Calculated properties

crystal & symmetry & case & method & remark & result & observed \\
\hline
Co$_3$Pt$_2$Cu$_3$ & Pmmm, orthorhombic & neutral Co on the Cu site (next to 4 Co, 4 Cu and 4 Pt), 32-atom host supercell & GAM & - & density of states within about 0.4 eV of the Fermi level 1.120 states/eV per atom; spin polarisation near the Fermi level -78.94 %; net spin moment of the cell 27.62 μB; largest spin moment on one atom 1.988 μB & - \\
Pt$_2$Cu & C2/m, monoclinic & - & optB86b-vdW & - & density of states within about 0.4 eV of the Fermi level 0.853 states/eV per atom & - \\
Ti$_4$RhCo & P4/mmm, tetragonal & neutral Rh on the Co site, 24-atom host supercell & LDA & doubtful & net spin moment of the cell 0.001 μB; largest spin moment on one atom 0.001 μB & - \\
Hg$_3$Zn$_5$FeSe$_9$ & P3, trigonal & well-separated dopants & r²SCAN & - & shortest distance between the two Fe atoms 7.663 Å & - \\
NbNi$_2$Al & P4/mmm, tetragonal & (110) surface, slab thickness = 9.8 Å & HISS & - & density of states within about 0.2 eV of the Fermi level 0.440 states/eV per atom & - \\
orthorhombic V$_2$O$_5$ & Pmmn, orthorhombic & Y dopant on a vanadium site, sublattice concentration 1/8 & DD-RSH-CAM & - & calculated widest gap near the Fermi level 3.981 eV; calculated gap between filled and empty levels 3.981 eV; net spin moment of the cell 2 μB; largest spin moment on one atom 1.425 μB & undoped V2O5 (Pmmn): band gap 2.17 eV \\
Ni$_2$SiO$_4$ & Fd$\bar{3}$m, cubic & P dopant on a Si site, sublattice concentration 1/8 & r2SCAN+rVV10 & - & net spin moment of the cell 31 μB; largest spin moment on one atom 1.675 μB & - \\
Ta$_5$Ru$_3$ & P4/mmm, tetragonal & (110) surface, slab thickness = 4.5 Å & HSE06 & doubtful & density of states within about 0.2 eV of the Fermi level 0.806 states/eV per atom & - \\
ZrMoZn$_4$ & F$\bar{4}$3m, cubic & - & HSE12 & doubtful: the average over energy may be far from the value at the Fermi level itself, and can even change the other way & density of states within about 0.4 eV of the Fermi level 0.334 states/eV per atom & - \\
Rb$_2$Li$_2$ZrTe$_4$ & C2, monoclinic & - & HSE06 & - & calculated widest gap near the Fermi level 2.331 eV; calculated gap between filled and empty levels 2.331 eV & - \\
Mn$_3$N$_2$ & P4/mmm, tetragonal & Ti dopant on a Mn site (5-fold site), sublattice concentration 1/24 & r2SCAN+rVV10 & - & substitution energy -1.9 eV & - \\
GeSi3 & Pm & neutral Si vacancy (site 11 of 12), 32-atom cell, Ge-rich & r²SCAN & doubtful: it includes the strain energy of another functional's geometry & formation energy 3.7 eV & - \\
Ca$_2$RhAl$_3$ & R$\bar{3}$m, rhombohedral & neutral Rh on the Al site, 24-atom host supercell & PBEsol & - & density of states within about 0.4 eV of the Fermi level 0.567 states/eV per atom & - \\
antiperovskite Co$_3$PdN & - & neutral Pd vacancy, 40-atom host supercell & mBEEF & - & density of states within about 0.4 eV of the Fermi level 0.605 states/eV per atom; spin polarisation near the Fermi level -69.72 %; net spin moment of the cell 44.3 μB; largest spin moment on one atom 1.823 μB & - \\
In$_2$Al$_3$P$_3$As$_2$ & Imm2, orthorhombic & (010) surface, slab thickness = 8.1 Å & LDA & - & ionization energy 5.3 eV & - \\
Li$_2$PbF$_6$ & R3, rhombohedral & Ni dopant on a Li site (site 1 of 2), sublattice concentration 1/8 & MS1 & doubtful: the moment doesn't fit the electron count, so bands are partly filled on this k-mesh & calculated widest gap near the Fermi level 1.569 eV; calculated gap between filled and empty levels 0.000 eV & - \\
Ti$_2$GeN & R$\bar{3}$m, rhombohedral & - & LDA & - & density of states within about 0.4 eV of the Fermi level 0.682 states/eV per atom & - \\
CrMoAs$_2$ & Pmc2$_1$, orthorhombic & - & SevenNet-0 (machine-learned potential) & - & formation energy -0.3 eV per atom & - \\
CsLiMnTe$_2$ & I$\bar{4}$m2, tetragonal & - & r2SCAN+rVV10 & not the ground state & calculated widest gap near the Fermi level 1.297 eV; calculated gap between filled and empty levels 1.297 eV & - \\
chalcopyrite MgSiP$_2$ & - & Nb dopant on a Si site, sublattice concentration 1/10 & HSE06 & doubtful: it includes the strain energy of another functional's geometry & substitution energy 0.8 eV & - \\
Mn2PtNi9 & Cmmm & - & r²SCAN & - & density of states within about 0.4 eV of the Fermi level 0.821 states/eV per atom; spin polarisation near the Fermi level -56.70 %; largest spin moment on one atom 3.701 μB & - \\
MgNi$_3$ & P$\bar{4}$m2, tetragonal & - & EAM (force field) & - & elastic constant C44 49.25 GPa; Poisson's ratio (Hill average) 0.354 & - \\
Ag$_5$Al & P4/mmm, tetragonal & neutral Al vacancy, 24-atom host supercell & SG4 & doubtful & density of states within about 0.4 eV of the Fermi level 0.310 states/eV per atom & - \\
TlTaF$_6$ & Fm$\bar{3}$m, cubic & (110) surface, slab thickness = 10.0 Å & HISS & - & calculated band gap 6.3 eV & - \\
In$_5$GaAsSb$_5$ & P3m1, trigonal & Te dopant on an As site, sublattice concentration 1/4 & N12 & doubtful: it includes the strain energy of another functional's geometry & substitution energy -0.1 eV & - \\
Ir$_2$Si & Pnma, orthorhombic & (010) surface, slab thickness = 8.0 Å & r2SCAN+SOC & - & work function 5.1 eV & - \\
Ti$_2$Pd & - & (101)-cut slab, t ≈ 12 Å, outermost Ti atoms replaced with Mg & WC & - & calculated band gap 0.0 eV & - \\
HfPt3Se6Te2 & P3m1 & - & r2SCAN+D3(BJ) & - & density of states within about 0.4 eV of the Fermi level 0.253 states/eV per atom & - \\
AlGaS$_3$ & Cc, monoclinic & - & SevenNet-0 (machine-learned potential) & - & formation energy -0.9 eV per atom & - \\
Ru$_5$Rh & R32, rhombohedral & - & r²SCAN & - & density of states within about 0.2 eV of the Fermi level 0.868 states/eV per atom & - \\
Cd$_3$O$_2$S & Cc, monoclinic & (010) surface, slab thickness = 5.7 Å & HSE06 & - & electron affinity 4.2 eV & - \\
VNiP & P$\bar{6}$2m, hexagonal & As dopant on a P site (3-fold site), sublattice concentration 1/9 & HSE06 & doubtful: the cell isn't fully relaxed & density of states within about 0.4 eV of the Fermi level 0.403 states/eV per atom & - \\